## Ru4CN2O in P2/m
r²SCAN results
average distance from the Ru site to its 6 nearest neighbors: 2.181 Å

## Ti2RuMoC4 in P2/m
r²SCAN results
average distance from the Ru site to its 6 nearest neighbors: 2.166 Å

## KBaRu2O6 in Pmmm, on the lattice of KBaTi2O6
PBEsol results
average distance from the Ru site to its 6 nearest neighbors: 1.978 Å

## TiRu2CN2 in Cm
PBEsol results
average distance from the Ru site to its 6 nearest neighbors: 2.189 Å